First-principles data

Compound  Symmetry  System  Functional  Remark  Result
PtPd2Te3Se3  -  sheet  r2SCAN  doubtful  conduction band minimum below the vacuum level 4.17 eV
CdTe  Pnma  (010) surface, 9.5 Å film  HSE06  -  avg. NN distance r_NN 2.792 Å; slab thickness between the outermost nuclei 7.737 Å; minimum interatomic distance 2.731 Å
ordered ZrIn0.5Al0.5 (100) surface  I-4m2  slab thickness = 4.1 Å  BLYP  -  workfunction 3.45 eV
BaRhAl6  P4/mmm  neutral Al-on-Rh antisite, 32-atom cell  SCAN+rVV10  -  average DOS within approximately ±0.4 eV of the Fermi level 0.307 states/eV per atom
KAl2NbO6 (001) surface  C2/c  slab thickness = 8.5 Å  PBEsol  -  ionization potential 6.01 eV
TiNb4  C2/m  (100) surface, 13.4 Å film  WC  doubtful: it includes the strain energy of another functional's geometry  surface formation energy 2.59 J m⁻²
Ag4Sn2Se5  R-3m  -  SCAN+rVV10  doubtful: it includes the strain energy of another functional's geometry  formation energy -0.11 eV atom⁻¹
Ca2YAu3  Cmmm  -  PET-OMAD-S (machine-learned potential)  -  bulk modulus 63 GPa